Simulation summary

At the r2SCAN+rVV10 level, Sn$_{3}$TeSe$_{5}$ in R3, #146 ((0001) plane strained biaxially by -0.75%) (remark: without LO-TO splitting) shows a highest phonon wavenumber at q = 0 (without LO–TO splitting) of 244 cm⁻¹.

At the PET-OMat-S (machine-learned potential) level, Sn$_{3}$MgSe$_{2}$Te$_{2}$ in R3m, #160 (remark: without LO-TO splitting) shows a highest phonon wavenumber at q = 0 (without LO–TO splitting) of 204 cm⁻¹.